DFT results

Within DFT (LDA), Ca4Mn4P4CN3 [I4mm] is found to have a magnetic moment of 0.24 μB/atom.
Ta5VCo10 [Immm] (+3% biaxial strain in the (001) plane) was studied in DFT-HSE06, where its magnetic moment equals 0.57 μB/atom.
Within DFT-PBEsol, RaMnWO6 [P312] (at 6 GPa) is found to have a magnetic moment of 0.33 μB/atom.
Within DFT-PBEsol, UFe4Si4 [I4/m, No. 87] (+1.2% biaxial strain in the (001) plane) (remark: not the ground state) is found to have a magnetic moment of 0.23 μB/atom.
Cd2FeHgTe4 [Pmm2, No. 25] (+0.75% uniaxial strain along [010]) was studied in BEEF-vdW, where its magnetic moment equals 0.00 μB/atom.
Within optB88-vdW, Fe5CoNi [Cm, No. 8] (-3% biaxial strain in the (100) plane) is found to have a magnetic moment of 2.19 μB/atom.
Within SOGGA, Ti4CoPt [P4/mmm, No. 123] is found to have a magnetic moment of 0.07 μB/atom.
Cu2CoSnS4 (copper cobalt tin sulfide) [Fmm2, No. 42] (-3% uniaxial strain along [010]) was studied in DFT-HSE06, where its magnetic moment equals 0.00 μB/atom.
Within DD-RSH-CAM, Cs2LiFeCl6 [Fm-3m, No. 225] (remark: not the ground state) is found to have a magnetic moment of 0.50 μB/atom.
U2TlSe6 [Immm, No. 71] (+3.6% biaxial strain in the (001) plane) was studied in DFT-PBEsol (remark: doubtful: the k-mesh, or the interpolation on it, may be too coarse), where its magnetic moment equals 0.39 μB/atom.
Within DFT-PBEsol, hexagonal FeGe [P6/mmm] (+0.8% uniaxial strain along [11-20]) is found to have a magnetic moment of 0.65 μB/atom. As measured, unstrained FeGe (B20, P213) has a saturation moment per atom of 0.5 μB (bulk, field-saturated helimagnet).
Mg2V3O8 [C2/m, No. 12] (+3% biaxial strain in the (001) plane, other dimensions held) was studied in DFT-HSE06, where its magnetic moment equals 0.08 μB/atom.
Ni [Fm-3m] (-1.5% uniaxial strain along [111]) was studied in vdW-DF-cx, where its magnetic moment equals 0.61 μB/atom. When unstrained Ni (Fm-3m) is measured, the saturation moment per atom is 0.6 μB (bulk).
Within DFT-r2SCAN, Mn3Sn [P63/mmc, No. 194] (+1.2% shear strain between [0001] and [1-100]) is found to have a magnetic moment of 2.80 μB/atom.
NbCo4Pt [F-43m, No. 216] (-1.5% biaxial strain in the (001) plane) was studied in DFT-PBEsol, where its magnetic moment equals 0.68 μB/atom.
Within DFT-r2SCAN, NdSF [P4/nmm, No. 129] is found to have a magnetic moment of 1.00 μB/atom.